Calculations on CaYLi2Sn2 (P-3m1) with HSE12s yield a computed energy gap of 0.00 eV.

Calculations on Ti10Mn8FeCo (I4/mmm) with DFT (PBEsol) yield a lowest q = 0 optical phonon frequency ν_opt (minus sign if imaginary) of 57.94 cm^-1.